{"compound": "reaction Ru(acac)2(CO)2* + H* → Ru(acac)(CO)2* + Hacac* on Ru(10-11)", "system": "Hacac: acetylacetone (enol), acac: acetylacetonate", "method": "optB88-vdW//rev-vdW-DF2", "remark": "the same calculation in rev-vdW-DF2 missed its lab check; the path may rise further; the barrier may be far too high, as the path may not begin at the reactant's lowest pose; only an estimate, as no saddle converged", "activation barrier from the separately adsorbed reactants [eV]": 1.63}
{"compound": "reaction Si2H6* → 2 SiH3* on Si-terminated PtSi(011) (axes b < a < c) precovered with 6.3 Cl per nm²", "system": "lateral cell area: 1.58 nm²", "method": "rev-vdW-DF2", "remark": "not checked against measurements; the surface itself rearranges", "reaction energy (each species adsorbed separately) [eV]": -0.41}
{"compound": "clean TiN(100)", "system": "intact adsorbed TaF5, 0.86 nm⁻² coverage", "method": "r²SCAN on r²SCAN+rVV10 geometries", "work function with the adsorbate [eV]": 4.07}
{"compound": "a rearranged form of amorphous SiO2 with F, after adsorbing 4.1 HF per nm²", "system": "1.45 nm² cell", "method": "r²SCAN+rVV10", "remark": "a rebuilt layer, which a real surface needn't reach; one patch of a glass that a learned potential made", "mean Bader charge before the modification (lifted surface Si bonded to 1 F of the added atoms) [e]": 3.37, "mean Bader charge after the modification (lifted surface Si bonded to 1 F of the added atoms) [e]": 3.37, "mean length of the intact back bonds to O before the modification (lifted surface Si bonded to 1 F of the added atoms) [Å]": 1.605, "mean length of the intact back bonds to O after the modification (lifted surface Si bonded to 1 F of the added atoms) [Å]": 1.613}
{"compound": "reaction AlH(CH3)2* → AlH(CH3)* + CH3* on Al-terminated RuAl(100) precovered with 3.1 (Cp) per nm²", "system": "lateral cell area: 1.61 nm²", "method": "harmonic transition-state theory on optB88-vdW//rev-vdW-DF2", "remark": "the same calculation in rev-vdW-DF2 missed its lab check on clean surfaces' barriers; any barrier to entering the layer is left out; no saddle, and the path may rise further", "log10 of the reaction probability per collision from the gas (300 °C, if the layer doesn't block it)": -3.6}
{"compound": "monoclinic ZrO2", "system": "(Ga_Zr + F_O) complex, charge +1, spin 1/2, on the O site with 3 Zr at a mean 2.09 Å, about C1 symmetry, nucleus: O with 3 Zr at 2.04 to 2.19 Å, 2.8 Å from the atom with the most spin", "method": "HSE06 hybrid DFT", "remark": "a lower, rearranged state exists; the sign means little, as η is near 1", "quadrupole coupling eQVzz/h of ¹⁷O [MHz]": 1.02, "field-gradient asymmetry η": 0.94}
{"compound": "MoN", "space_group": "Pnma", "system": "P migration by the interstitial mechanism, at rest P takes a site of N and pushes that atom out, in the fastest direction, along [001], under 1 bar each of PH3 and H2, as if the solution stayed dilute and no compound formed", "method": "PBEsol + harmonic transition-state theory on rescaled r²SCAN geometries and vibrations", "remark": "not checked against measurements; the defect's cell may have distorted, which slightly raises its energy; the small cell strains the interstitial, raising its energy; the small cell strains the saddle, raising its energy; one saddle of the network is mostly a move of host atoms, with an assumed prefactor; a lower path may have been missed; reaching this path from the most stable site may cost more", "log10 of the permeability in atoms/(m s) (100 °C)": -83.3, "log10 of the permeability in atoms/(m s) (400 °C)": -36.0, "log10 of the permeability in atoms/(m s) (800 °C)": -14.0}
{"compound": "formation of SiH2N(CH3)2* and H* from SiH3N(CH3)2* on the Co/Si-terminated CoSi(100) slab with CH2CHCH2 preadsorbed at a surface density of 3.4 nm⁻²", "system": "lateral cell area: 1.17 nm²", "method": "r²SCAN+rVV10//rev-vdW-DF2", "remark": "the same calculation in rev-vdW-DF2 missed its lab check on clean surfaces' barriers; an adsorbed state may be short-lived; it may split as it lands; the barrier may be too high, as the path starts above the reactants' lowest state; the layer rearranges into a higher form than its reference, and a lower one may exist; the slab's lower magnetic state isn't used", "activation barrier from the adsorbed reactant [eV]": 0.36}
{"compound": "Zr substituting for Hf at the (100) twin boundary in monoclinic HfO2", "system": "charge 0, one solute atom per 1.10 nm²", "method": "HSE06 hybrid DFT", "remark": "not checked against measurements", "Rice-Wang change in the work of separation per solute atom (negative if embrittling) (solute at its most stable site on either fracture surface) [eV]": -0.16}
{"compound": "2×2 In adatom structure of clean InN(0001)", "system": "neutral B atom on In's site, lateral cell area of 1.30 nm²", "method": "r²SCAN+rVV10", "remark": "its electronic state is in doubt", "Bader charge of the B atom (in the third atomic layer) [e]": 2.18}
{"compound": "ordered Hf0.5Zr0.5O2", "space_group": "Pc", "system": "(Y_Hf + Al_Zr) complex, polar orthorhombic phase, Hf and Zr in alternate (001) planes, charge -2, atom: Al with 6 O at 1.86 to 2.09 Å, part of the defect", "method": "r²SCAN ΔSCF", "remark": "such values missed their lab check, which had only other elements", "core-level Al 2p binding-energy shift (relative to Al on Hf's site at charge -1) [eV]": -0.20, "initial-state part of the Al 2p shift (relative to Al on Hf's site at charge -1) [eV]": -0.21, "final-state (screening) part of the Al 2p shift (relative to Al on Hf's site at charge -1) [eV]": 0.01}
{"compound": "beta-Si3N4", "system": "(Ti_Si + C_Si) complex, charge -2, atom: Ti with 4 N at 1.91 to 2.03 Å and 1 C at 2.19 Å, part of the defect", "method": "HSE06 ΔSCF on r²SCAN geometries", "remark": "such values missed their lab check, which had only other elements; the ground state's spin is unsure", "core-level Ti 2p binding-energy shift (relative to Ti on Si's site at charge 0) [eV]": -2.25}